DFT results

PBEsol ΔSCF on r2SCAN+rVV10 geometries predicts that a surface Mo atom (bonded to 10 Mo, and to C of the adsorbate; level with the adsorbate-free surface's top heavy atom; one of 3 alike) beside the adsorbed product of the step SiMe3* → SiMe2* + Me* (earlier: SiMe3(NMe2) dissociates at its bond to NMe2) on bare Mo(110) (coverage 0.89 per nm²) (remark: its lab check passed, but had no case like this; the product may have lower forms) has a core-level Mo 3d5/2 binding energy (from the Fermi level, calibrated to one measured line) of 227.74 eV and a core-level Mo 3d5/2 binding-energy shift (relative to the substrate's own line) of -0.15 eV.